DFT results

| formula | symmetry | case | functional | remark | result |
|---|---|---|---|---|---|
| HfS3Se3Sn2 | P3m1, No. 156 | - | LDA | - | ΔHf -0.77 eV/atom |
| wurtzite BeTe | - | +2.4% biaxial strain in the (0001) plane | PET-MAD-S 1.6 (machine-learned potential) | - | mean atomic volume 23.7 A^3/atom |
| Na2Pt3Se4 | Fmmm, No. 69 | - | PBEsol | - | softest optical mode frequency at q = 0 (negative if unstable) -44.66 cm^-1 |
| Cu2SeTe2 | R-3m, No. 166 | - | PET-MAD-S 1.6 (machine-learned potential) | - | ΔHf 0.00 eV/atom |
| BaCu2O2 | I4_1/amd, No. 141 | - | mBJ | - | calculated bandgap energy 1.57 eV |
| fluorite-type NiSi2 | - | +1.2% biaxial strain in the (111) plane | r2SCAN | without LO-TO splitting | highest-frequency Γ mode without LO–TO splitting 334 cm^-1 |
| LiBaSrCuO4 | Pmmm | - | HSE06 | - | largest normal-mode wavenumber at the simulation cell's Brillouin-zone center 584.0 cm^-1; enthalpy of mixing ΔH_mix from the P4/mmm end members LiSr2CuO4 and LiBa2CuO4 13.35 meV atom⁻¹ |
| AgZn2AlS4 | I-42m | - | vdW-DF-cx | doubtful: it includes the strain energy of another functional's geometry | ΔHf -0.86 eV/atom |
| 1T-PdSe2 | - | at 15 GPa | PBEsol | - | dilatation ΔV/V -12.34 % |
| BiNbO4 | P2/c, No. 13 | on the lattice of InNbO4 | PBEsol | - | softest optical mode frequency at q = 0 (negative if unstable) 86.94 cm^-1 |
| Pb4SnSTe4 | R-3m | - | PET-OMat-S (machine-learned potential) | - | ΔHf -0.41 eV/atom |
| AlBGaP3 | P3m1, No. 156 | - | MACE-MPA-0 (machine-learned potential) | - | softest optical mode frequency at q = 0 (negative if unstable) 86.95 cm^-1 |
| CH4 | I-43m, No. 217 | at 1.5 GPa | HSE06+D3 | doubtful: the pseudopotential, basis or grid may have caused an error | softest optical mode frequency at q = 0 (negative if unstable) 208.6 cm^-1 |
| NiTe | R3m, No. 160 | on the lattice of PdTe | r2SCAN+SOC | - | average DOS within approximately ±0.2 eV of the Fermi level 0.687 states/eV per atom |
| ordered Cd0.4Hg0.6Te | R3m, No. 160 | -3% biaxial strain in the (0001) plane, other dimensions held | N12 | - | energy relative to the unstrained structure 20.09 meV atom⁻¹; average in-plane stress (tensile positive) -3.092 GPa |
| AsB4N2P | P3m1, No. 156 | +0.75% shear strain between [11-20] and [0001] | HSE06 | - | energy relative to the unstrained structure 0.256 meV atom⁻¹; shear component of the stress tensor 1.198 GPa |
| AgCdCuS4Sn | I-4, No. 82 | - | PET-MAD-S 1.6 (machine-learned potential) | - | bulk modulus 61 GPa |
| Al3AsInN3 | Pm, No. 6 | at 8 GPa | HSE06 | - | softest optical mode frequency at q = 0 (negative if unstable) 78.75 cm^-1 |
| CuO3Sn | Pmma, No. 51 | - | HSE06+D3(BJ) | - | ΔHf -1.10 eV/atom |
| Al2O4Sr | Pnma, No. 62 | - | PBEsol | - | bulk modulus 180 GPa |
| Ti6Ga2O | Fm-3m | - | PBEsol+DMFT | - | largest long-lived d-shell local moment in the paramagnetic state 0.129 μ_B; maximum short-time (τ = 0) d-shell moment 1.642 μ_B |
| CuFSrTe | P4/nmm, No. 129 | -1.2% uniaxial strain along [100] | r2SCAN+SOC | - | mean atomic volume 20.6 A^3/atom |
| Al2As5In4N | Pm, No. 6 | - | r2SCAN | - | largest normal-mode wavenumber at the simulation cell's Brillouin-zone center 486.1 cm^-1 |
| AgCdGeNaSe4 | I-4, No. 82 | -0.5% uniaxial strain along [100] | r2SCAN | - | softest optical mode frequency at q = 0 (negative if unstable) 28.05 cm^-1 |